First-principles data

Crystal	Space group	Method	Result
IrGa	P2₁3	r2SCAN	shortest Ir–Ga distance 2.50 Å
Sr2Ag3InAl4	P-4m2	r2SCAN	shortest Ag–Al distance 2.60 Å; shortest In–Al distance 2.76 Å; shortest Sr–Al distance 3.41 Å
Tl₃Cu₂CdF₉	C2	r2SCAN+U	shortest Cu–F distance 1.90 Å; shortest Cd–F distance 2.19 Å; shortest Tl–F distance 2.76 Å
Y2HfAl9	P4/mmm	r2SCAN	closest Al–Al contact distance 2.89 Å; shortest Hf–Al distance 2.89 Å; shortest Y–Al distance 2.96 Å